DFT results

brookite titania, Ti(i) defect by HSE06 → trap level Et − Ev (+4/+3) 3.34 eV, trap depth Ec − Et (+4/+3) 0.53 eV, trap depth Ec − Et (+3/+2) 0.24 eV
beta-NaFeO2-type magnesium silicon nitride, N(Si) defect by r2SCAN with HSE06 band edges → trap level Et − Ev (+1/0) 1.84 eV, trap depth Ec − Et (+1/0) 3.69 eV, trap level Et − Ev (0/-1) 2.86 eV, trap depth Ec − Et (0/-1) 2.67 eV, trap level Et − Ev (-1/-2) 3.98 eV, trap depth Ec − Et (-1/-2) 1.55 eV